DFT results

Formula & Space group & Method & Number of electrons in occupied 4d states per Nb atom & Occupied Nb 4d band centre relative to E$_{F}$ [eV] & Number of electrons in occupied 4d states per Rh atom & Occupied Rh 4d band centre relative to E$_{F}$ [eV] & Number of electrons in occupied 3p states per P atom & Occupied P 3p band centre relative to E$_{F}$ [eV] \\
\hline
NbRhP & P-62m & r²SCAN & 4.3 & -2.94 & 8.2 & -3.47 & 3.5 & -5.35 \\